* OH-terminated amorphous SiO2 (4.1 OH nm⁻²), reaction O-H* + SiH2Me2 → O-SiHMe2* + H2 (first ligand exchange), 1.45 nm² cell: HSE06-D3(BJ)//r2SCAN+rVV10 (remark: not checked against measurements; one patch of a glass that a learned potential made) E(pre-reaction complex) − E(surface) − E(gas-phase reactant) -0.72 eV, energy of reaction ΔEr (reactants and products both separated) -1.23 eV, ΔE_rxn (separated reactants → separated products, best site found) -1.33 eV, reaction energy from isolated reactants to adsorbed products (before desorption) -1.30 eV, volatile by-product desorption energy 0.06 eV
* Si(001)-(2×1):H, reaction Si3H8(g) + H* → SiH3* + Si2H6(g) (exchange with a surface group; the molecule's Si atom gives one of its own H atoms to the leaving group, and takes the surface's) at a surface Ge atom next to Ge, 2.36 nm² cell: rev-vdW-DF2//r2SCAN+rVV10 (remark: not checked against measurements) adsorption energy before reaction, E(adsorbed) − E(separated) -0.44 eV, E_rxn (separated products vs. separated reactants) -0.38 eV, reaction energy from separated reactants to adsorbed products, before desorption -0.62 eV, energy of desorption of the gaseous product 0.24 eV
* fluorinated β-Ga2O3 (010) surface with an F coverage of 11.6 nm⁻², ligand transfer F* + AlH(CH3)2 → H* + AlF(CH3)2, which hands H to a top Ga atom (originally bonded to 3 F and 2 O), 1.37 nm² cell: r2SCAN+rVV10 (remark: not checked against measurements; the surface is metastable, as it has a lower form) E_ads of the reactant prior to reaction (more negative = stronger binding) -2.85 eV, reaction energy at infinite separation of both reactants and products -1.05 eV, reaction energy from the separated reactants to the adsorbed products, before desorption -2.51 eV, ΔE_des of the gaseous product 1.46 eV
* H-covered Si(110) with one adatom bound to each topmost Si, etch step (*Si)(*SiH)2SiH + NH3(g) → (*SiH)2SiH(NH2) + *SiH (NH3 breaking the Si-Si back bond), 1.25 nm² cell: r2SCAN+rVV10 (remark: not checked against measurements) E_ads = E(surface + reactant) − E(surface) − E(reactant) -0.14 eV, E(product) − E(separated reactants) 0.21 eV, reaction energy ΔE at the best site identified (product minus isolated reactants) 0.16 eV